At the HSE06 level, InAsO4 (Cmmm) shows a calculated smallest direct gap of 1.886 eV and a hole mass (harmonic mean over directions) of 1.500 m_e.

According to HSE06, RuAl2 (Fddd) (+1.5% uniaxial strain along [010]) has a calculated smallest direct gap of 1.725 eV, an energy relative to the unstrained cell of 2.941 meV/atom and a uniaxial stress, positive in tension of 4.537 GPa.

According to HSE06, Ag2HgBr2I2 (P1) (+1.5% biaxial strain in the (010) plane, other dimensions held) has a calculated smallest direct gap of 2.323 eV.

According to mBJ, Ba3B2Ti3O12 (P-62m) ((0001) biaxial strain, ε = +0.8%) has a calculated smallest direct gap of 3.381 eV.